When tetrakis(dimethylamido)hafnium adsorbed on a full inhibitor layer of 3-hexyne (bound by hexyne + H* → C6H11*; 2.5 per nm²) on a-HfO2 with a surface OH coverage of 6.7 per nm² (1.19 nm² supercell, gas pressure 10 Pa) is calculated with transition-state theory on optB88-vdW//r2SCAN+rVV10 (remark: not checked against measurements; one patch of a glass that a learned potential made; with estimated vibrations), the log10 of the fractional coverage of physisorbed or chemisorbed intact molecules in equilibrium with the gas at 250 °C, not counting reactions is -6.3.

We ran harmonic transition-state theory on optB88-vdW//rev-vdW-DF2 on Ir(211): NHNH* → 2 NH* (remark: the same calculation in rev-vdW-DF2 missed its lab check on barriers) and found that its log10(kf/s⁻¹) at 200 °C is 1.8, its log10(kf/s⁻¹) at 300 °C is 3.7, its log10(kf/s⁻¹) at 400 °C is 5.0, its log10 of the backward rate constant in site⁻¹ s⁻¹ at 300 °C and unit coverages is -7.1 and its common logarithm of the reaction probability per molecule striking the surface from the gas at 300 °C is 0.0.

We ran r2SCAN+rVV10 on the etch step (*Ge)2(*GeBr)GeBr → the surface without it + GeBr2(g) (GeBr2 leaving, with its neighbour's Br) on Ge(100) 2×1 with both atoms of every dimer bearing one Br (1.28 nm² supercell) and found that its ZPE correction to the activation energy is -0.07 eV.

We ran HSE06 hybrid DFT on a vacancy of Ga next to interstitial F in wurtzite GaN (space group P63mc) (charge +1, spin 3/2, about C3v symmetry, nucleus: Ga with 4 N at 1.94 to 1.96 Å, 4.71 Å from the atom with the most spin, mean of 6 alike) (remark: a state with opposed spins is lower; the ground state is unsure; the isotropic part lacks core polarization) and found that its ⁶⁹Ga principal hyperfine coupling constant (smallest in magnitude) is 1.14 MHz, its gallium-69 hyperfine parameter along the principal axis of second-strongest coupling is 1.19 MHz and its ⁶⁹Ga A-tensor eigenvalue of largest magnitude is 3.26 MHz.

When the reaction AlHF2* → AlHF* + F* on Al-terminated Al3Ti(110) is calculated with r2SCAN+rVV10//rev-vdW-DF2 (remark: the same calculation in rev-vdW-DF2 missed its lab check), the forward activation barrier from the adsorbed reactant is 0.71 eV and the transition-state energy relative to the gas-phase reactant is -1.43 eV.

When the reaction Si-N + H2O → Si-OH + H-N of one molecule with one Si-N bond in amorphous phase of Si4O5N2 (single representative site, d(Si–N) = 1.73 Å, attacked Si coordination: 2 O + 2 N, leaving N coordination: 3 Si, ∠Si–N–Si = 131° and 131° to the breaking bond) is calculated with rev-vdW-DF2 on r2SCAN+rVV10 geometries (remark: barely checked against measurements; a learned potential made the glass; probably about 0.2 eV too low, to judge by coupled cluster on molecules; the attacked bond doesn't fully break; a higher saddle may lie on the way), the ETS (vs. free gas + empty glass) is 1.43 eV and the energy barrier relative to the most stable pre-reaction complex at the bond is 2.00 eV.

When TaNiP (space group Pnma, no. 62) (r2SCAN-relaxed structure, b < a < c) is calculated with r2SCAN + spin-orbit coupling, the resistivity–mean free path product for transport along a, constant-λ approximation is 64.3 ×10⁻¹⁶ Ω m², the product of bulk resistivity and electron mean free path for current along b, with constant mean free path is 64.3 ×10⁻¹⁶ Ω m², the (ρ₀λ)_c, constant mean free path is 60.2 ×10⁻¹⁶ Ω m² and the ratio λ/⟨σ⟩ of mean free path to direction-averaged conductivity (constant λ) is 62.9 ×10⁻¹⁶ Ω m².

When Mo interstitial in a-GeO2 (in the 0 charge state, mean over the most stable site of each cell) is calculated with HSE06 on r2SCAN geometries (remark: not checked against measurements; a learned potential made the glass), the incorporation energy relative to an isolated Mo atom is -4.83 eV.

When the gas-phase dissociative electron attachment e⁻ + Zn(NEtMe)2 → Zn(NEtMe)⁻ + NEtMe is calculated with ωB97M-V//ωB97X-D3(BJ) (remark: not checked against measurements), the thermodynamic threshold energy at 0 K is 1.67 eV.

We ran r2SCAN-D4//ωB97X-D3(BJ) on the gas-phase dissociation CHF2CF2CH2F → CH2FCF2 + CHF2 (parent molecule: 1,1,2,2,3-pentafluoropropane) (remark: not checked against measurements) and found that its bond strength (BDE, 0 K) is 3.57 eV.

We ran rev-vdW-DF2 on single Mo atom on unsupported 1H-phase TaS2 monolayer with one Ta atom removed (adsorption configuration, supercell of 47 atoms excluding the adatom) and found that its work function of the atom-bearing side is 6.10 eV.

When B on Si's site next to O on N's site in beta-Si3N4 (space group P63/m) (charge -1, spin 1/2, on the N site with 3 Si at a mean 1.74 Å, about C1 symmetry, nucleus: Si with 4 N at 1.70 to 1.76 Å, 3.1 Å from the atom with the most spin) is calculated with HSE06 hybrid DFT (remark: this charge is never the stable one), the ∫(ρ↑ − ρ↓) dV over the atom's Voronoi cell is 0.031 electrons, the s-orbital spin population in the atom's PAW sphere is 0.014 electrons, the atomic p spin population ρp (PAW sphere) is 0.015 electrons and the integrated d spin density inside the atomic PAW sphere is 0.002 electrons.

When the gas-phase dissociative electron attachment e⁻ + Al(SiH3)Cl → AlCl⁻ + SiH3 is calculated with B2GP-PLYP-D3(BJ)//ωB97X-D3(BJ) (remark: not checked against measurements), the thermodynamic threshold energy at 0 K is 0.94 eV.

When Mg substituting for Nb at the unstable stacking fault for 1/2[1-11] slip on (110) in Nb (space group Im-3m, no. 229) is calculated with RPBE on r2SCAN geometries (remark: not checked against measurements), the segregation energy at the site closest to the fault plane (negative = bound) is -0.080 eV.

We ran PBE0-D3(BJ)//ωB97X-D3(BJ) on the gas-phase dissociative ionization e⁻ + SiH3(OPh) → SiH2(OPh)⁺ + H + 2 e⁻ (remark: not checked against measurements) and found that its thermodynamic threshold energy at 0 K is 10.84 eV.

We ran r2SCAN meta-GGA on an In atom (with a share of the trapped electrons; neighbours O at 2.10, 2.13 and 2.25 Å; nearest metal In at 3.03 Å; 3.24 Å from the defect) at an O vacancy holding one H (charge -1; as H on metal; the missing O was bonded to 2 Ga and 2 Zn; nearest metals Ga at 1.8 Å, Zn at 2.5 Å, Ga at 2.9 Å, In at 3.3 Å and Zn at 3.5 Å) in underdense amorphous InGaZnO4 of density 5.24 g/cm³ (remark: such values missed their lab check, which had only other elements; a learned potential made the glass; it may ionize in a larger cell; metals trap two of the electrons, and in HSE06 such forms are almost never as stable as charge +1; includes a lasting rearrangement of the glass) and found that its C_Q(¹¹⁵In) is 267 MHz and its quadrupolar asymmetry parameter ηQ is 0.81.

We ran RPBE//rev-vdW-DF2 on the reaction Mo(CH2CHCH2)Cp(CO)2* → Mo(CH2CHCH)Cp(CO)2* + H* on Mo(110) precovered with 11.4 H per nm² (1.75 nm² cell) (remark: an adsorbed state may be short-lived) and found that its forward activation barrier from the adsorbed reactant is 0.33 eV.

We ran ωB97M-V//ωB97X-D3(BJ) on the gas-phase dissociation In(C5Me5)Me⁺ → InMe + C5Me5⁺ (remark: not checked against measurements) and found that its dissociation energy D_0 is 2.41 eV.

When Er substituting for Hf in HfZrO4 (space group P-1, no. 2) (chemically ordered alloy) is calculated with r2SCAN meta-GGA, the closest erbium–oxygen distance, charge state 0 is 2.15 Å and the erbium displacement from the lattice site in the 0 charge state is 0.06 Å.

When HCl on hydroxylated α-quartz SiO2(0001) with 9.7 geminal (Q2) silanols per nm² (intact molecule, surface coverage 0.70 nm^-2) is calculated with rev-vdW-DF2//r2SCAN+rVV10 (remark: the same calculation in r2SCAN+rVV10 missed its lab check), the binding energy to the surface (negative if bound) is -0.29 eV.

When the gas-phase ion-pair formation e⁻ + BH(NHMe)2 → BH(NHMe)⁻ + NHMe⁺ (rearranged) + e⁻ is calculated with CCSD(T)//ωB97X-D3(BJ) (remark: not checked against measurements), the thermodynamic threshold energy at 0 K is 11.16 eV.

We ran harmonic transition-state theory on rev-vdW-DF2 on SiBrCl3(ads) → SiCl3(ads) + Br(ads) on Si-terminated Mo5Si3(110) (remark: this method missed its lab check on barriers; DFT didn't follow the whole path) and found that its log10(kf/s⁻¹) at 200 °C is 9.1, its log10(kf/s⁻¹) at 300 °C is 9.7, its log10(kf/s⁻¹) at 400 °C is 10.2, its log10 of the backward rate constant in site⁻¹ s⁻¹ at 300 °C and unit coverages is -5.8 and its common logarithm of the reaction probability per molecule striking the surface from the gas at 300 °C is -3.4.

We ran PBE0-D3(BJ)/SMD//B3LYP-D4 on the aqueous cleavage of the Si-O bond of Si(CH3)2-O in the ring Si(CH3)2O(SiH2O)2 (a cluster model of a low-k organosilicate) by water (helped by H3PO4) (explicit solvation by 3 extra waters, 1 molar etchant, direct channel, not via an adduct) (remark: this method missed its lab check) and found that its Gibbs free energy of the reactant complex relative to the separated reactants at 25 °C is 20.5 kJ mol⁻¹, its free-energy barrier from the separated reactants for forming one Si–O bond and cleaving another Si–O bond with 2 hydrogen transfers at 25 °C is 93.1 kJ mol⁻¹ and its relative free energy of the product complex (PC) at 25 °C, with the sum of the isolated reactants set to zero is 13.8 kJ mol⁻¹.

We ran RPBE on the Mo_Cu substitutional defect at the (101) symmetric [010]-tilt grain boundary in θ-CuAl2 (one segregated atom for every 0.92 nm² of boundary) (remark: not checked against measurements; a lower structure of the clean boundary exists) and found that its Δ(2γ_int) per solute atom in the Rice-Wang model, solute at its most stable site on either fracture surface (negative = embrittling) is 0.12 eV.

When the reaction MoO2Cl2 → MoO2Cl* + Cl* at a full inhibitor layer of 3-hexyne (bound by hexyne → C6H9* + ½ H2; 3.2 per nm²) on bare Ru(0001) surface (surface cell area 1.57 nm²) is calculated with r2SCAN+rVV10 (remark: not checked against measurements), the final-state energy with products adsorbed, relative to reactants at infinite separation is -0.07 eV.

When an interstitial N2 molecule in a-InGaZnO of composition In:Ga:Zn = 1:1:2 (at the edge of a void, where it stays intact as N2 at net charge 0, neither N attached to a metal, electron chemical potential at the CBM, N2 gas reservoir) is calculated with HSE06 (relaxed in HSE06) (remark: a learned potential made the glass; not checked against measurements; without dispersion; one site in one model), the charged-state formation energy (q = 0) is 1.14 eV.

When an interstitial F atom in c-In2O3 (charge 0, spin 1/2, about C1 symmetry, nucleus: In with 6 O at 2.16 to 2.26 Å and 1 F at 2.17 Å, 2.17 Å from the atom with the most spin) is calculated with DD-PBE0 on HSE06 geometries, the quadrupolar coupling constant CQ of ¹¹⁵In is -105 MHz and the ∫(ρ↑ − ρ↓) dV over the atom's Voronoi cell is -0.004 electrons.

When an O vacancy near the interface of amorphous Al2O3 on amorphous SiO2 (0.5 Å into the amorphous Al2O3 from interface 2, at a site bonded to 3 Al) is calculated with r2SCAN meta-GGA (remark: one site in one model; a metastable level in HSE06; includes a wider rearrangement of the stack; not converged with the cell's size; a lower structure may be missing; the same calculation in HSE06 missed its lab check), the (+2/+1) charge transition level above the VBM of amorphous Al2O3 is 3.11 eV.

When B replacing Si at the coincidence heterointerface of the tetragonal polymorph of WSi2, (110) face, and the N-terminated (111) face of TiN (interfacial solute density of one atom per 0.71 nm², 4:9 surface cells in coincidence at 0.2°, TiN side strained by 1.2% and 0.4%) is calculated with r2SCAN meta-GGA (remark: this method missed its lab check; an idealized interface, with no sites tried inside the TiN), the change in ideal work of separation per segregant atom, Rice-Wang thermodynamic model, segregant on the WSi2 fracture surface (negative if embrittling) is 0.33 eV and the solute-induced change in the work of separation per unit area, with the solute left on the WSi2 fracture surface is 0.07 J m-2.

We ran ωB97M(2) with measured sublimation enthalpies on the reaction Rh(C2H4)2(acac)(g) + 8 H2O(g) → Rh(s) + 2 C2H4(g) + 5 CO2(g) + 23/2 H2(g) (acac: acetylacetonate) (remark: the same calculation in ωB97M-V missed its lab check) and found that its 298 K reaction enthalpy is 3.52 eV.

When Co substituting for Si in NiSi (space group Pnma, no. 62) is calculated with optB86b-vdW on r2SCAN geometries (remark: not checked against measurements), the heat of solution of cobalt (references: bulk Co and bulk Si) is 1.81 eV.

We ran RPBE on rescaled r2SCAN geometries on C bound to the Si vacancy in RuSi (space group Pm-3m, no. 221) (remark: not checked against measurements) and found that its log₁₀ cv for 50% C trapping at 100 °C (cv in vacancies per host atom) is -12.5, its log₁₀ cv for 50% C trapping at 400 °C (cv in vacancies per host atom) is -7.2 and its log₁₀ cv for 50% C trapping at 800 °C (cv in vacancies per host atom) is -4.8.